RbOH in P21/m, +1.5% biaxial strain in the (010) plane by r²SCAN -> directionally averaged hole effective mass (harmonic mean) 2.041 m₀
ordered PbS0.25Se0.75 in Pmmm, orthorhombic by LDA (remark: doubtful: the gap is so narrow that the bands may be crossed or inverted) -> calculated lowest direct band-gap energy E_dir 0.088 eV